Calculated properties

## the reaction CH4* → CH3* + H* on Mo(110) precovered with 7.1 CH3 per nm², 1.12 nm² cell
r²SCAN+rVV10//rev-vdW-DF2 results
remark: not checked against measurements
ΔEr (each adsorbed species calculated separately): 0.00 eV

## O-precovered Ru(0001) (0.25 ML, hcp sites, 2×2), C atom (bonded to 2 N, and to O of the surface) of intact adsorbed 1,3-dimethylimidazol-2-ylidene, surface concentration Γ = 0.99 nm⁻²
PBEsol ΔSCF on r²SCAN+rVV10 geometries results
remark: its lab check passed, but had no case like this; a bond of the surface opens
C 1s core-electron binding energy (CEBE) from EF on a scale anchored to one measured line: 287.81 eV

## SiOCH, modeled as methylated amorphous SiO₂ with 2.8 Si-CH₃ and 1.4 OH per nm², reaction RuCpEt(CO)2 → Ru(C5H5)Et(CO)* + CO (RuCpEt(CO)2 = dicarbonyl(cyclopentadienyl)(ethyl)ruthenium) at a full inhibitor layer of acetic acid (bound by AcOH + OH* → C2H3O2* + H2O; 0.7 per nm²), 1.45 nm² slab cell, gas phase at 10 Pa
transition-state theory on r²SCAN+rVV10 results
remark: not checked against measurements; from a constrained structure, not a true saddle; one patch of a glass that a learned potential made; the slab may have a lower form; with estimated vibrations
log10 of net reaction events per site per second at 150 °C, disregarding competing reactions: -21.8
log10 of net reaction events per site per second at 250 °C, disregarding competing reactions: -18.0
log10 of net reaction events per site per second at 350 °C, disregarding competing reactions: -15.3

## amorphous MoO3 with 4.1 OH per nm² (a model of molybdenum's native oxide), bis(tert-butylimido)bis(dimethylamido)molybdenum adsorbed, 1.46 nm² cell
transition-state theory on rev-vdW-DF2//r²SCAN+rVV10 results
remark: not checked against measurements; an electron probably moves on adsorption; one patch of a glass that a learned potential made; the adsorbed molecule is an ion
Arrhenius activation energy Ea,des for desorption of the intact molecule, T = 250 °C: 1.12 eV
log10 of the rate coefficient for molecular desorption in s⁻¹ at 150 °C: 6.4
log10 of the rate coefficient for molecular desorption in s⁻¹ at 250 °C: 9.0
log10 of the rate coefficient for molecular desorption in s⁻¹ at 350 °C: 10.7
log10 of the rate coefficient for molecular desorption in s⁻¹ at 450 °C: 11.9

## gas-phase dissociative ionization e⁻ + In(vinyl)2 → In(vinyl) + C2H3⁺ + 2 e⁻
ωB97M-V//ωB97X-D3(BJ) results
remark: not checked against measurements
thermodynamic energy threshold E_thr at 0 K: 9.87 eV

## P42/nmc tetragonal Hf₀.₅Zr₀.₅O₂, Mg on 3.12% of cation sites, compensating O vacancies on 1.56% of O sites, epitaxially strained to the (111) plane of the polar phase at -2% biaxial strain, in its own lowest-energy orientation, single Zr₁₆Hf₁₅MgO₆₃ SQS
r²SCAN+rVV10 results
remark: the tetragonal cell is distorted, and is tetragonal only on average
effective coordination number of O: 3.3
mean bond distance of O to its bonded neighbours: 2.134 Å

## amorphous In-Ga-Zn-O (In:Ga:Zn = 2:3:1), In atom (bonded to 4 O at 2.05 to 2.14 Å), melt-quench model no. 1, without defects
r²SCAN with semicore states results
remark: such values missed their lab check, which had only other elements; a learned potential made the glass; the sign means little, as η is near 1
¹¹⁵In quadrupolar coupling constant C_Q: -224 MHz

## NiF₂(110), reaction Ni* + F* + Hhfac(g) → Ni(hfac)* + HF(g) at a top Ni atom (originally bonded to 5 F), cell area 1.20 nm²
RPBE//r²SCAN+rVV10 results
remark: not checked against measurements
reaction energy for uptake of the ligand: 0.70 eV

## non-crystalline In-Zn oxide of metal composition In:Zn = 1:2, O atom (bonded to 3 In and 1 Zn at 2.08 to 2.40 Å), melt-quench model no. 2, without defects
r2SCAN results
remark: such values missed their lab check; a learned potential made the glass
C_Q(¹⁷O): 2.65 MHz
electric-field-gradient (EFG) asymmetry η: 0.45

## the gas-phase reaction Ti(C5Me5)(OiPr)3 → Ti(C5Me5)(OH)(OiPr)2 + propene
ωB97M-V//PBE0-D3(BJ) results
remark: not checked against measurements
ΔH‡_298K for a single step: 250.6 kJ mol⁻¹
Gibbs free energy of activation at 298 K and 1 bar (one step): 252 kJ mol⁻¹
Gibbs free energy of activation at 500 K and 1 bar (one step): 252 kJ mol⁻¹
Gibbs free energy of activation at 700 K and 1 bar (one step): 252 kJ mol⁻¹

## amorphous Al2O3 with 7.2 OH per nm², Mo(CO)6 adsorbed on a full inhibitor layer of ethanethiol (bound by EtSH + OH* → C2H5S* + H2O; 4.5 per nm²), 1.11 nm² cell
rev-vdW-DF2//r²SCAN+rVV10 results
remark: not checked against measurements; one patch of a glass that a learned potential made; the slab has a lower form
adsorption energy of the intact molecule, negative when bound: -0.37 eV

## 2H-WS₂ (P63/mmc) substitutionally doped with niobium to 5.7×10²⁰ cm⁻³ (3.12% of the tungsten sites), bulk layered material, ordered neutral dopants, lattice constants fixed at pristine r2SCAN+rVV10 values, SOC neglected
LAK on r²SCAN+rVV10 geometries results
remark: not checked against measurements
ratio of free-hole concentration to dopant concentration: 1

## the reaction Al(CH3CH(CH2)CH3)3I* + TaI4* → Al(CH3CH(CH2)CH3)2I* + Ta(CH3CH(CH2)CH3)I4* on Al-terminated Al3Ta(110)
rev-vdW-DF2 results
remark: a lower path, on which other bonds change too, may exist; further bonds break past the saddle
Al-C bond length in the transition state (breaking bond): 2.27 Å
C···Ta distance in the TS geometry (bond making): 2.51 Å
magnitude of the TS imaginary frequency with the slab atoms held fixed: 324 1/cm
net adsorbate charge at the transition state from Bader analysis: -2.08 e
ZPE correction to Ea,fwd: 0.01 eV

## CH₃CCH₃(ads) → CH₃CCH₂(ads) + H(ads) on Al-terminated Al₃Ti(110)
optB88-vdW//rev-vdW-DF2 results
remark: the same calculation in rev-vdW-DF2 missed its lab check
ETS − EIS, with the adsorbed reactant as initial state: 1.29 eV

## a vacancy of O at the 180° domain wall on (100) in polar orthorhombic (Pca21) HfO2, with the tetragonal pattern kept and the polar layers in register, charge +2, defect at (0.25, 0.25, 0.25) of the non-polar parent's cell, 4-fold O site, one defect per 51 Å² of wall
LDA on r²SCAN+rVV10 geometries results
remark: not checked against measurements; the fixed cell favours places midway through a step; uncorrected for its images' field, which can attract the wall
defect binding energy at the domain wall, where positive values favor binding: 0.293 eV

## H atom transfer from adsorbed CH₃CHCH₂ to the Al-terminated θ-CuAl₂(001) surface, leaving CH₃CCH₂*
r²SCAN+rVV10//rev-vdW-DF2 results
remark: the same calculation in rev-vdW-DF2 missed its lab check
ETS − EIS, with the adsorbed reactant as initial state: 1.39 eV
transition-state energy relative to the gas-phase reactant: 0.08 eV

## gaseous Ti(vinyl)Cl2, name: dichloro(vinyl)titanium
ωB97M-V//ωB97X-D3(BJ) results
remark: not checked against measurements
adiabatic electron affinity (AEA) for forming the rearranged anion: 1.62 eV

## O in place of N at the 180° domain wall on (10-10) in wurtzite AlN, the zigzag inversion boundary IDB*, at -2% biaxial strain across the polar axis, charge +1, one defect per 92 Å² of wall, wall moving held flat
LDA on r²SCAN+rVV10 geometries results
remark: not checked against measurements; uncorrected for its images' field, which can attract the wall
migration barrier for the domain-wall step through the defect, easier direction: 3.447 eV
Ea for the wall step through the defect, harder direction: 3.689 eV
maximum cumulative energy rise as the domain wall passes the defect, easier direction: 3.854 eV
highest overall energy barrier for domain-wall motion past the defect in the harder direction: 3.890 eV

## Si in place of Hf at the 180° domain wall on (010) in polar orthorhombic (Pca21) Hf0.5Zr0.5O2, with the tetragonal pattern kept and the polar layers in register, cations ordered in planes that alternate along c, charge 0, defect at (0, 0, 0) of the non-polar parent's cell, one defect per 53 Å² of wall, wall moving with oxygen staying in its cation tetrahedron
r²SCAN+rVV10 results
remark: not checked against measurements; the defect partly reverses its neighbours
migration barrier for the domain-wall step through the defect, easier direction: 0.051 eV
Ea for the wall step through the defect, harder direction: 0.494 eV
maximum cumulative energy rise as the domain wall passes the defect, easier direction: 1.128 eV
highest overall energy barrier for domain-wall motion past the defect in the harder direction: 1.128 eV

## interstitial H at the Σ7 (321)[-111] symmetric tilt grain boundary in CsCl-type NiAl, 3.26 at/nm² of solute
PBEsol + Landauer transport results
remark: the same calculation in r2SCAN missed its lab check on pure metals' clean boundaries; may not be converged
RA_doped − RA_clean: -0.105 fΩ m²
area-normalized resistance: 0.605 fΩ m²
mean reflection coefficient for electrons: 38.8 %
Landauer–Büttiker conductance per unit area: 0.6423 ×10¹⁵ S/m²

## breakup of the free negative ion IrH(CO)₂⁻ into Ir(CO)₂⁻ and H fragments
ωB97M-V//ωB97X-D3(BJ) results
remark: not checked against measurements
0 K dissociation energy: 2.63 eV

## Te(iPr)2 adsorbed on bare Cu(111), coverage 0.67 per nm², intact
rev-vdW-DF2 results
remark: the same calculation in r2SCAN+rVV10 missed its lab check
Ead (negative values indicate attraction to the surface): -1.45 eV

## uncoated Cu₂O(111) substrate, ordered monolayer of the carboxylic acid C5H10O2 (R-COOH → RCOO* + H*, R = butyl, H* on a surface anion)
r²SCAN+rVV10 on rev-vdW-DF2 geometries results
remark: not checked against measurements; a non-stoichiometric surface may be more stable; a small difference, which magnifies errors; at one density or more, not every molecule is bonded to the surface; at one density or more, protons moved, so the layer isn't quite the equation's product; at one density or more, includes a rearrangement of the surface
reaction energy ΔEr per molecule inserted into the monolayer (from 3.23 to 4.84 molecules/nm², negative if downhill): -1.1 eV

## the gas-phase ion-pair formation e⁻ + CoCl2(NMe3) → CoCl2⁻ + NMe3⁺ + e⁻
r²SCAN-D4//ωB97X-D3(BJ) results
remark: not checked against measurements
thermodynamic energy threshold E_thr at 0 K: 6.27 eV